Calculated properties

With HSE06 on r²SCAN geometries, we obtain for an O atom (bonded to 1 In, 1 Ga and 2 Zn; 3.02 Å from the defect) at an O vacancy holding one H (charge -1; as H on metal; the missing O was bonded to 1 In and 3 Ga; nearest metals Ga at 2.0 Å, Ga at 2.2 Å, Ga at 2.5 Å, In at 2.5 Å and In at 2.9 Å) in amorphous InGaZnO4 (a-InGaZnO4) (remark: such values missed their lab check; a learned potential made the glass; metals trap two of the electrons, and in HSE06 such forms are almost never as stable as charge +1) an electric quadrupole coupling constant C_Q of the O-17 nucleus of 3.20 MHz.